First-principles data

The reaction WF5* → WF4* + F* (further dissociation; following WF6 → WF5* + F*; the grafted W is bonded to four Ta of the surface) on Ta(110) clean surface (1.23 nm² surface cell) was studied in r²SCAN+rVV10 (remark: the starting surface has a lower form), where its Bader charge of the reacting Ta atom at the transition state equals 0.18 e, its Bader charge of the reacting W atom at the transition state equals 1.39 e and its Bader charge of the reacting F atom at the transition state equals -0.76 e.